DFT results

At the Stillinger-Weber (force field) level, Zn2CdSe3 (11-20) (P3m1, no. 156) (8.1 Å thick) shows an E_surf of 0.86 J m-2.
According to PET-OMat-S (machine-learned potential), β-lithium aluminide (110) (11.2 Å thick) has an E_surf of 0.72 J m-2.
At the GGA-PBEsol level, PtSc2 (001) (Pnma, no. 62) (4.1 Å thick) (remark: doubtful: it includes the strain energy of another functional's geometry) shows an E_surf of 1.38 J m-2.
At the GGA-PBEsol level, Zn2CdMgO4 (010) (Cm, no. 8) (6.6 Å thick) shows an E_surf of 0.99 J m-2.